Simulation summary

Q: What does PBEsol+DMFT give for cobalt on the cadmium site in tetragonal cadmium indium oxide CdIn2O4 in I4_1/amd (1 in 4)?
A: The maximum long-time d-shell magnetic moment in the paramagnetic phase is 2.904 μ_B and the largest instantaneous d-shell moment m_inst is 2.922 μ_B.

Task: estimate the PBEsol+DMFT result for tetragonal Cr-Rh-Sn compound CrRh6Sn in P4/mmm.
Answer: maximum long-time d-shell magnetic moment in the paramagnetic phase 1.158 μ_B and largest instantaneous d-shell moment m_inst 2.422 μ_B

Task: estimate the PBEsol+DMFT result for tetragonal Co-Ni-Al compound CoNi2Al3 in P4/mmm.
Answer: maximum long-time d-shell magnetic moment in the paramagnetic phase 0.249 μ_B and largest instantaneous d-shell moment m_inst 1.318 μ_B

Q: What does PBEsol+DMFT give for FeNb2Te3S3 in Cm?
A: The maximum long-time d-shell magnetic moment in the paramagnetic phase is 2.194 μ_B and the largest instantaneous d-shell moment m_inst is 2.457 μ_B.

Q: What does PBEsol+DMFT give for hexagonal H4FeNBr3 in P6_3?
A: The maximum long-time d-shell magnetic moment in the paramagnetic phase is 3.871 μ_B and the largest instantaneous d-shell moment m_inst is 3.888 μ_B.

Q: What does PBEsol+DMFT give for the (110) face of tetragonal V-Mn-Al compound V4MnAl in P4/mmm (4.2 Å film)?
A: The maximum long-time d-shell magnetic moment in the paramagnetic phase is 0.565 μ_B, the largest instantaneous d-shell moment m_inst is 2.078 μ_B and the effective mass enhancement is 1.490.

Task: estimate the PBEsol+DMFT result for niobium on the titanium site in tetragonal Ti-Rh-In compound TiRh3In2 in P4/mmm (1 in 4).
Answer: maximum long-time d-shell magnetic moment in the paramagnetic phase 0.114 μ_B and largest instantaneous d-shell moment m_inst 1.675 μ_B

Task: estimate the PBEsol+DMFT result for a film with its surfaces parallel to the (0001) planes of Mn-Ga-Sn compound Mn2Ga2Sn (about 15 Å thick (on the ordered crystal's own axes), with Al for the outermost Ga).
Answer: maximum long-time d-shell magnetic moment in the paramagnetic phase 2.719 μ_B and largest instantaneous d-shell moment m_inst 3.066 μ_B

Q: What does PBEsol+DMFT give for the (001) surface of RuP3 in P-1 (3.6 Å film)?
A: The maximum long-time d-shell magnetic moment in the paramagnetic phase is 0.119 μ_B, the largest instantaneous d-shell moment m_inst is 1.477 μ_B and the effective mass enhancement is 1.076.

Q: What does PBEsol+DMFT give for the (0001) face of rhombohedral manganese nickel selenide MnNiSe3 in R-3 (10.5 Å film)?
A: The maximum long-time d-shell magnetic moment in the paramagnetic phase is 3.027 μ_B and the largest instantaneous d-shell moment m_inst is 3.298 μ_B.

Task: estimate the PBEsol+DMFT result for tantalum on the vanadium site in cubic vanadium telluride V3Te in Pm-3n (1 in 24).
Answer: maximum long-time d-shell magnetic moment in the paramagnetic phase 0.169 μ_B and largest instantaneous d-shell moment m_inst 1.905 μ_B

Q: What does PBEsol+DMFT give for the (100) face of orthorhombic MnGdO3 (11.1 Å film) (remark: not the ground state)?
A: The maximum long-time d-shell magnetic moment in the paramagnetic phase is 3.859 μ_B and the largest instantaneous d-shell moment m_inst is 3.953 μ_B.

Task: estimate the PBEsol+DMFT result for cobalt on the nickel site (site 4 of 5) in rhombohedral Pt-Pd-Ni compound Pt2PdNi5 in R3m (20% Co).
Answer: maximum long-time d-shell magnetic moment in the paramagnetic phase 1.638 μ_B and largest instantaneous d-shell moment m_inst 1.928 μ_B

Task: estimate the PBEsol+DMFT result for the (100) surface of Fe5Rh in C2/m (8.6 Å film).
Answer: maximum long-time d-shell magnetic moment in the paramagnetic phase 2.797 μ_B and largest instantaneous d-shell moment m_inst 2.943 μ_B

Q: What does PBEsol+DMFT give for rhombohedral manganese iron bromide MnFeBr4 in R-3m?
A: The maximum long-time d-shell magnetic moment in the paramagnetic phase is 4.862 μ_B and the largest instantaneous d-shell moment m_inst is 4.875 μ_B.

Q: What does PBEsol+DMFT give for trigonal Mn-Fe-Pd-Ni compound MnFePdNi in P3m1?
A: The maximum long-time d-shell magnetic moment in the paramagnetic phase is 0.868 μ_B, the largest instantaneous d-shell moment m_inst is 2.300 μ_B and the effective mass enhancement is 1.944.

Task: estimate the PBEsol+DMFT result for orthorhombic iron gallium boride Fe2GaB2 in Cmmm.
Answer: maximum long-time d-shell magnetic moment in the paramagnetic phase 0.750 μ_B, largest instantaneous d-shell moment m_inst 1.823 μ_B and effective mass enhancement 2.188

Q: What does PBEsol+DMFT give for monoclinic RhPO5 in C2/c?
A: The maximum long-time d-shell magnetic moment in the paramagnetic phase is 0.427 μ_B and the largest instantaneous d-shell moment m_inst is 1.493 μ_B.

Task: estimate the PBEsol+DMFT result for a neutral zirconium monovacancy in monoclinic zirconium vanadium oxide ZrVO4 in P2/c (24-atom cell).
Answer: maximum long-time d-shell magnetic moment in the paramagnetic phase 0.046 μ_B and largest instantaneous d-shell moment m_inst 1.462 μ_B

Task: estimate the PBEsol+DMFT result for ZnSc2Ni in P4/mmm.
Answer: maximum long-time d-shell magnetic moment in the paramagnetic phase 0.053 μ_B, largest instantaneous d-shell moment m_inst 1.020 μ_B and effective mass enhancement 1.081

Task: estimate the PBEsol+DMFT result for nickel on the silicon site in linzhiite (FeSi2) (1 in 16).
Answer: maximum long-time d-shell magnetic moment in the paramagnetic phase 0.132 μ_B and largest instantaneous d-shell moment m_inst 1.575 μ_B

Task: estimate the PBEsol+DMFT result for Ba3LaRu2O9 in P63/mmc.
Answer: maximum long-time d-shell magnetic moment in the paramagnetic phase 1.303 μ_B and largest instantaneous d-shell moment m_inst 1.918 μ_B

Task: estimate the PBEsol+DMFT result for iron on the indium site in antiperovskite InTi3N (1 in 8).
Answer: maximum long-time d-shell magnetic moment in the paramagnetic phase 1.993 μ_B and largest instantaneous d-shell moment m_inst 2.440 μ_B

Task: estimate the PBEsol+DMFT result for the (10-10) surface of BaMnP2Se8 in P-3 (10.5 Å film).
Answer: maximum long-time d-shell magnetic moment in the paramagnetic phase 3.548 μ_B and largest instantaneous d-shell moment m_inst 3.746 μ_B

Q: What does PBEsol+DMFT give for tetragonal V-Fe-Ni-Zn compound V2FeNi3Zn6 in I4mm?
A: The maximum long-time d-shell magnetic moment in the paramagnetic phase is 2.075 μ_B and the largest instantaneous d-shell moment m_inst is 2.374 μ_B.

Q: What does PBEsol+DMFT give for a neutral hafnium-on-titanium antisite in tetragonal ordered Hf0.25Zr0.5Ti0.25N in I-4m2 (32-atom cell)?
A: The maximum long-time d-shell magnetic moment in the paramagnetic phase is 0.187 μ_B and the largest instantaneous d-shell moment m_inst is 1.460 μ_B.

Q: What does PBEsol+DMFT give for tungsten on the gallium site in hexagonal GaMn3 (1 in 6) (remark: not the ground state)?
A: The maximum long-time d-shell magnetic moment in the paramagnetic phase is 3.296 μ_B and the largest instantaneous d-shell moment m_inst is 3.513 μ_B.

Task: estimate the PBEsol+DMFT result for tetragonal ordered Hf0.5Ti2.5NbN4 in I4/mmm.
Answer: maximum long-time d-shell magnetic moment in the paramagnetic phase 0.108 μ_B and largest instantaneous d-shell moment m_inst 1.585 μ_B

Q: What does PBEsol+DMFT give for nitrogen on the oxygen site (4-fold site) in pyroxene MnNaGe2O6 (8.33% N)?
A: The maximum long-time d-shell magnetic moment in the paramagnetic phase is 3.939 μ_B and the largest instantaneous d-shell moment m_inst is 4.031 μ_B.

Task: estimate the PBEsol+DMFT result for tetragonal Cr-Pt-Au compound CrPt6Au in P4/mmm.
Answer: maximum long-time d-shell magnetic moment in the paramagnetic phase 3.335 μ_B and largest instantaneous d-shell moment m_inst 3.618 μ_B

Q: What does PBEsol+DMFT give for tetragonal Fe-Co compound Fe2Co3 in I4/mmm?
A: The maximum long-time d-shell magnetic moment in the paramagnetic phase is 2.240 μ_B and the largest instantaneous d-shell moment m_inst is 2.578 μ_B.

Task: estimate the PBEsol+DMFT result for half-Heusler SnCoTa in F-43m.
Answer: maximum long-time d-shell magnetic moment in the paramagnetic phase 0.011 μ_B and largest instantaneous d-shell moment m_inst 1.378 μ_B